Calculated properties

Within transition-state theory on r²SCAN+rVV10, Mo(CO)6 adsorbed on a full inhibitor layer of N,N-dimethylaniline (bound by PhNMe2 → C8H10N* + ½ H2; 2.0 per nm²), less one molecule per cell, on clean (110) facet of W (surface cell area 1.48 nm², p = 10 Pa) (remark: not checked against measurements; the adsorbed molecule has taken so much charge that it has all but reacted; with estimated vibrations) is found to have a log10 of the equilibrium fractional coverage by the intact molecule, ignoring reactions (250 °C) of 0.0. Within transition-state theory on ωB97M-V//r²SCAN+rVV10, tetrakis(dimethylamido)titanium adsorbed on a full inhibitor layer of acetic acid (bound by AcOH + OH* → C2H3O2* + H2O; 3.4 per nm²) on amorphous SiO2 film surface with an areal OH density of 4.1/nm² (surface cell area 1.45 nm², p = 10 Pa) (remark: not checked against measurements; one patch of a glass that a learned potential made; the slab has a lower form; with estimated vibrations) is found to have a log10 of the equilibrium fractional coverage by the intact molecule, ignoring reactions (250 °C) of -7.9. Within transition-state theory on rev-vdW-DF2//r²SCAN+rVV10, tricarbonyl(trimethylenemethane)ruthenium adsorbed on a full inhibitor layer of C6H6 (bound by C6H6 → C6H6*; 2.5 per nm²) on clean (0001) facet of Ru (surface cell area 1.57 nm², p = 10 Pa) (remark: not checked against measurements; with estimated vibrations) is found to have a log10 of the equilibrium fractional coverage by the intact molecule, ignoring reactions (250 °C) of -10.3. Within transition-state theory on HSE06-D3(BJ)//r²SCAN+rVV10, H2 adsorbed on amorphous Si3N4 with 4.3 NH2 and 4.3 NH per nm², carrying the product of N-H* + Ru(C6H6)(chd) → N-Ru(C6H6)(chd·H)* (1.16 nm² cell, gas at 10 Pa) (remark: not checked against measurements; one patch of a glass that a learned potential made; the precursor's own reaction is doubtful; the slab has a lower form) is found to have a log10 of the equilibrium fractional coverage by the intact molecule, ignoring reactions (250 °C) of -7.2. Within transition-state theory on rev-vdW-DF2//r²SCAN+rVV10, trimethylaluminium adsorbed on a full inhibitor layer of bis(dimethylamino)dimethylsilane (bound by SiMe2(NMe2)2 + H* → SiC4H12N* + C2H7N; 1.8 per nm²) on amorphous Al2O3 with 7.2 OH per nm² (1.11 nm² cell, gas at 10 Pa) (remark: not checked against measurements; one patch of a glass that a learned potential made; the slab has a lower form; with estimated vibrations) is found to have a log10 of the equilibrium fractional coverage by the intact molecule, ignoring reactions (250 °C) of -1.5. Within transition-state theory on r²SCAN+rVV10, butylphosphonic acid adsorbed on bare Cu(111) (1.48 nm² cell, gas at 10 Pa) is found to have a log10 of the equilibrium fractional coverage by the intact molecule, ignoring reactions (250 °C) of -1.9.